Calculations on the B(C) defect in hafnium monocarbide (HfC) (I4/mmm, no. 139) (1-in-16 doping, with -0.8% equibiaxial strain parallel to (001)) with PBE yield a density of states within about 0.4 eV of the Fermi energy of 0.165 states/eV per atom.

Calculations on a 2D sheet of rhombohedral antimony(III) selenide (1-layer) with HSE06 yield a calculated band gap E_g of 1.05 eV. Experiment gives bulk Sb2Se3 (phase not stated) a band gap of 1.2 eV (direct, approximate).

Calculations on B1 gallium(III) nitride with GW (G₀W₀@PBE) yield a calculated band gap E_g of 1.53 eV. Experimentally, GaN (P63mc) has a band gap of 3.45 eV (298 K, direct).

With PBEsol, we obtain for Sc3AlGa2N6 (C2/m) a directional harmonic mean hole mass ⟨1/m_h*⟩⁻¹ of 0.257 m_0, an arithmetic mean of the Voigt and Reuss shear moduli of 139.4 GPa, a Hill Young's modulus E_H of 335.8 GPa, a highest Γ-point phonon frequency of the simulation cell of 643.9 cm^-1 and an excess enthalpy over a mechanical mixture of P4/mmm ScAlN₂ and P4/mmm ScGaN₂ of -0.897 meV per atom.

With r²SCAN, we obtain for VFeBi (F4̄3m, no. 216) a B_0 of 153 GPa.

Calculations on a 2D sheet of alpha-molybdenum(III) chloride (thickness of 2 layers) with rev-vdW-DF2 yield a net magnetization of 0.25 μ_B/atom.

Calculations on Cs4Si2AsP3 (Cm) with PBEsol yield a V/N of 32.8 Å³ per atom.

With MS2, we obtain for the V(Ni)⁰ defect in Sc₂Ni₂In (P4/mbm, no. 127) (30 atoms per supercell, pure elements as reference) (remark: doubtful: it includes the strain energy of another functional's geometry) an energy of formation of 0.73 eV.

With LDA, we obtain for Mn₂PtNi (110) (Pmmm, no. 47) (6.2 Å thick film) (remark: doubtful) a density of states within about 0.2 eV of the Fermi energy of 1.588 states/eV per atom.

With PBE, we obtain for the (11-20) surface of InAlAsSb (R3m) (4.4 Å film) a mean nearest-neighbour distance of 2.542 Å, a film thickness t from the outermost nuclear positions of 2.847 Å and a shortest interatomic contact of 2.454 Å.

Calculations on Sb4Te5Se (Pm) with PBE+D3(BJ) yield a B_0 of 39 GPa.

With PBEsol, we obtain for the In(Zn) defect in MgZnGe₂O₆ (R3, no. 146) (1-in-4 replacement) a lattice constant a of 5.020 Å, a lattice parameter c of 13.97 Å, a ⟨d⟩ from the doped site to its 3 NNs of 2.103 Å and a relative change in volume per atom of 3.147 %.

Calculations on the Ga(Hf) defect in Mg₂HfSiO₆ (R3, no. 146) (1-in-4 replacement) with vdW-DF-cx yield a total spin moment m_s of the cell of 0.994 Bohr magnetons and a maximum site-projected spin moment of 0.092 Bohr magnetons.

Calculations on CaCdF₄ (100) (C2/m, no. 12) (6.2 Å thick film) with PBEsol+D3 (remark: doubtful: it includes the strain energy of another functional's geometry) yield a surface energy σ of 0.68 J/m2.

With MACE-MPA-0 (machine-learned potential), we obtain for PbCdS₂O₆ (Pm, no. 6) a V/N of 14.8 Å³ per atom.

Calculations on InGaAl2SeS5 (Pm) with PET-OMat-S (machine-learned potential) yield a heat of formation of -0.77 eV per atom.

Calculations on HfSiC₂ (112̄0) (P3m1, no. 156) (6.6 Å thick film) with PBEsol yield a mean nearest-neighbour distance of 1.929 Å, a film thickness t from the outermost nuclear positions of 5.239 Å and a shortest interatomic contact of 1.785 Å.

With PBEsol, we obtain for In₂BiTe₃ (P3̄m1, no. 164) a lattice constant a of 4.414 Å, a lattice parameter c of 10.93 Å, a volumetric mass density of 7.397 g/cc, a mean nearest-neighbour distance of 3.118 Å and a shortest interatomic contact of 3.084 Å.

With PET-MAD-S 1.6 (machine-learned potential), we obtain for a neutral W vacancy in WP (P-6m2) (36-atom cell, P-rich) an energy of formation of -0.49 eV.

With PET-MAD-S 1.6 (machine-learned potential), we obtain for In₈SbPAs₆ (Cm, no. 8) a B_0 of 55 GPa.

With r²SCAN, we obtain for Li₄Br₃Cl (Pm3̄m, no. 221) a highest Γ-point phonon frequency of the simulation cell of 223.7 cm^-1 and an excess enthalpy over a mechanical mixture of Fm3̄m LiCl and Fm3̄m LiBr of 11.18 meV per atom.

Calculations on zinc-blende aluminium arsenide (110) (F4̄3m, no. 216) (16.1 Å thick film) with r²SCAN yield an electron affinity (EA) of 4.32 eV. Experimentally, AlAs (F-43m) has an electron affinity of 3.5 eV (300 K).

Calculations on the V(P)⁰ defect (next to 3 Al and 1 In) in In₂GaAlP₄ (P3m1, no. 156) (32 atoms per supercell, pure elements as reference) with PET-OMat-S (machine-learned potential) yield an energy of formation of 3.35 eV.

With LDA, we obtain for KCoMnAs₂ (100) (I4̄m2, no. 119) (7.6 Å thick film) a density of states within about 0.2 eV of the Fermi energy of 0.472 states/eV per atom, an electron spin polarization in an energy window around E_F of -1.70 % and a maximum site-projected spin moment of 2.997 Bohr magnetons.